{"compound": "TaNbCo4", "space_group": "F-43m", "method": "GGA-PBE", "remark": "doubtful: the average over energy may be far from the value at the Fermi level itself, and can even change the other way", "spin polarization P close to the Fermi level [%]": -6.78}
{"compound": "wurtzite AlAs", "space_group": "P63mc", "system": "(11-20) surface, 12.0 Å film", "method": "r²SCAN", "E_vac − E_VBM [eV]": 5.70, "expt.": "AlAs (F-43m): ionisation energy = 6 eV"}
{"compound": "ZrTiN", "space_group": "Pmn2₁", "system": "(100) slab, 4.8 Å film", "method": "r²SCAN", "remark": "doubtful: it includes the strain energy of another functional's geometry", "surface energy [J/m²]": 2.38}
{"compound": "Ga₂AlP₃", "space_group": "Imm2", "system": "(100) slab, 5.8 Å film", "method": "GGA-PBEsol", "⟨dNN⟩ [angstrom]": 2.337, "film thickness measured between the outermost atomic centers [angstrom]": 4.269, "shortest interatomic distance [angstrom]": 2.318}
{"compound": "Sc₂AlInO₆", "space_group": "R3", "method": "GGA-PBEsol", "remark": "doubtful: it includes the strain energy of another functional's geometry", "alloy formation enthalpy from the R32 parent compounds ScInO₃ and ScAlO₃ [meV/atom]": -8.010}
{"compound": "WMo₃Te₈", "space_group": "P6̄m2", "system": "Se at the Te position (Se_{Te}) (site 2 of 4), 1 in 24", "method": "rVV10", "substitution energy E_sub [eV]": -0.53}
{"compound": "Mg₃ZnF₈", "space_group": "Immm", "method": "GGA-PBEsol", "electron effective mass [mₑ]": 0.52}
{"compound": "AuIn₂", "space_group": "P4/nmm", "system": "(100) slab, 5.3 Å film", "method": "GGA-PBEsol", "calculated band gap [eV]": 0.00, "expt.": "bulk AuIn2 (Fm-3m): band gap = 0 eV (a metal, no gap)"}
{"compound": "NbW3S4Se4", "space_group": "Cm", "method": "PBE+D3(BJ)", "alloy formation enthalpy from the Cm parent compounds WSSe and NbSSe [meV/atom]": 1.825}
{"compound": "Na₃PN₂O₆", "space_group": "Imm2", "method": "SevenNet-l3i5 (machine-learned potential)", "ΔHf [eV atom⁻¹]": -1.17}
{"compound": "PdNiSi", "space_group": "P-62m", "system": "Ge substituting for Si (next to 3 Ni and 6 Pd), 11.1% Ge", "method": "r²SCAN", "a-axis length [angstrom]": 6.098, "unit-cell parameter c [angstrom]": 3.512, "average distance from the dopant site to its 9 nearest neighbors [angstrom]": 2.527, "relative change in mean atomic volume [%]": 0.858}
{"compound": "InGa₂AlO₆", "space_group": "R3", "method": "GGA-PBEsol", "elastic Debye temperature θD [K]": 598.8}
{"compound": "C₃Si₅", "space_group": "Amm2", "method": "GGA-PBE", "density of states within about 0.4 eV of the Fermi energy [states/eV per atom]": 0.101}
{"compound": "NiAl7", "space_group": "C2/m", "system": "neutral H interstitial, 32-atom cell, from the pure elements", "method": "GGA-PBEsol", "ΔEf [eV]": 0.50}
{"compound": "HfZrO4", "space_group": "P21", "system": "(100) surface, 15.3 Å film", "method": "GGA-PBE", "surface energy [J/m²]": 1.52}
{"compound": "Ga2Al2GeO8", "space_group": "Cm", "system": "neutral Ga vacancy (4-fold site), 26-atom cell", "method": "GGA-PBEsol", "M_tot per cell [μB]": 3, "largest local spin magnetic moment μ_spin [μB]": 0.579}